First-principles data

Calculations on polar orthorhombic (Pca21) Hf0.5Zr0.5O2 with Mg on 6.25% of the cation sites and compensating vacancies on 3.12% of the O sites (clamped to the polar phase's (001) plane at +2% biaxial strain, in its own lowest orientation, one quasi-random Hf15Zr15Mg2O62 cell) with DFT-PBEsol (remark: not checked against measurements) yield a relative energy with respect to the ferroelectric Pca2_1 film of -13.6 meV per formula unit. With r²SCAN+rVV10, we obtain for the polar Pca2₁ phase of HfO₂ with 6.25 cat.% Lu and compensating vacancies on 1.56% of O sites (clamped to the polar phase's (001) plane at 0% biaxial strain, in its own lowest orientation, one quasi-random Hf30Lu2O63 cell) (remark: not checked against measurements) a relative energy with respect to the ferroelectric Pca2_1 film of 0.0 meV per formula unit. With r²SCAN+rVV10, we obtain for tetragonal (P42/nmc) Hf0.5Zr0.5O2 (clamped to the polar phase's (101) plane at +1% biaxial strain, in its own lowest orientation, one quasi-random Hf16Zr16O64 cell) (remark: this method missed its lab check) a relative energy with respect to the ferroelectric Pca2_1 film of 50.2 meV per formula unit. With DFT (LDA), we obtain for polar orthorhombic (Pca21) HfO2 with Sr on 6.25% of the cation sites and compensating vacancies on 3.12% of the O sites (clamped to the polar phase's (111) plane at +2% biaxial strain, in its own lowest orientation, one quasi-random Hf30Sr2O62 cell) (remark: not checked against measurements; the polar phase is strongly distorted; the best-oriented polar phase is strongly distorted) a relative energy with respect to the ferroelectric Pca2_1 film of 0.0 meV per formula unit. With DFT (r2SCAN), we obtain for P42/nmc tetragonal ZrO₂, La on 6.25% of cation sites, compensating O vacancies on 1.56% of O sites (clamped to the polar phase's (111) plane at -3% biaxial strain, in its own lowest orientation, one quasi-random Zr30La2O63 cell) (remark: the same calculation in r2SCAN+rVV10 missed its lab check; the tetragonal cell is distorted, and is tetragonal only on average) a relative energy with respect to the ferroelectric Pca2_1 film of -63.1 meV per formula unit. Calculations on tetragonal (P42/nmc) Hf0.5Zr0.5O2 with Ba on 3.12% of the cation sites and compensating vacancies on 1.56% of the O sites (clamped to the polar phase's (001) plane at +3% biaxial strain, in its own lowest orientation, one quasi-random Zr16Hf15BaO63 cell) with DFT (LDA) (remark: the same calculation in r2SCAN+rVV10 missed its lab check; the tetragonal cell is distorted, and is tetragonal only on average) yield a relative energy with respect to the ferroelectric Pca2_1 film of 49.7 meV per formula unit. With r²SCAN+rVV10, we obtain for polar orthorhombic (Pca21) HfO2 with Y on 6.25% of the cation sites and compensating vacancies on 1.56% of the O sites (clamped to the polar phase's (111) plane at 0% biaxial strain, in its own lowest orientation, one quasi-random Hf30Y2O63 cell) (remark: not checked against measurements) a relative energy with respect to the ferroelectric Pca2_1 film of 0.0 meV per formula unit. With HSE06 on r²SCAN+rVV10 geometries, we obtain for P42/nmc tetragonal Hf₀.₅Zr₀.₅O₂, Er on 6.25% of cation sites, compensating O vacancies on 1.56% of O sites (clamped to the polar phase's (001) plane at +2% biaxial strain, in its own lowest orientation, one quasi-random Hf15Zr15Er2O63 cell) (remark: the same calculation in r2SCAN+rVV10 missed its lab check; the tetragonal cell is distorted, and is tetragonal only on average) a relative energy with respect to the ferroelectric Pca2_1 film of -40.9 meV per formula unit.